compound & case & theory & remark & energy of the activated complex (ref. charge-neutral passivated site alone and free H₂) [eV] \\
\hline
Ga dangling-bond centre with two As and one O neighbours near the interface of Al₂O₃ and cation-terminated In₀.₅Ga₀.₅As(001) & 0.5 Å into the In0.5Ga0.5As from interface 2, the lower cation-terminated (001) face of In0.5Ga0.5As against Al2O3, total charge 0, reaction: among the atoms of Ga-H + H′2, a step that breaks In-H and H-H and forms Ga-H, In-O and H-H & RPBE & one path at one site in one model; a more direct path may be much lower; not checked against measurements & 1.14 \\